DFT results

Within the study of a defect in HSE06 (on r2SCAN+rVV10's structures), La on Ca's site in Ca26MgO27 in Fm-3m is found to have a dopant donor level below the conduction-band bottom, by HSE06 of 0.12 eV and a defect's deepest level by HSE06, from the nearer band edge of 0.12 eV.
Si at the Al position (SiAl) in AlPaO4 in I4_1/a was studied in the study of a defect in HSE06 (on r2SCAN's structures), where its dopant donor level below the conduction-band bottom, by HSE06 equals 0.45 eV and its defect's deepest level by HSE06, from the nearer band edge equals 0.45 eV.
F at the O position (FO) in LiAlTiO4 in P4_122 was studied in the study of a defect in HSE06 (on r2SCAN+rVV10's structures), where its dopant donor level below the conduction-band bottom, by HSE06 equals 0.63 eV.